GaN(0001), with OH on three in four of the top Ga atoms and H2O on the rest, after adsorbing 7.6 HF per nm², 1.05 nm² cell; r2SCAN+rVV10 (remark: a rebuilt layer, which a real surface needn't reach; the polar slab has an unscreened field; the starting surface has a lower form); no. of broken back bonds (whole cell) 7
p(2×2) buckled-dimer reconstruction of clean Ge(100), band of the rock of CH3 bonded to N (the 3rd highest in wavenumber of 4 such; one mode per cell) at the reacting site after the step SiMe3(NMe2) → SiMe3* + NMe2*, 1.3 nm² cell; PBEsol (remark: the product may have lower forms); harmonic normal-mode frequency 1055 cm-1